formula  space group  experiment  method  K0 [GPa]
In2OSr6  Fm-3m, No. 225  -  MACE-MPA-0 (machine-learned potential)  25
Cu4GeMg2Zr  P4/mmm, No. 123  -  DFT-PBEsol  99
Al4IrNi2Pt  I4mm, No. 107  -  DFT-PBEsol  194
lithium  I4/mmm, No. 139  Li (bcc, Im-3m): bulk modulus 11.8 GPa  PET-MAD-S 1.6 (machine-learned potential)  14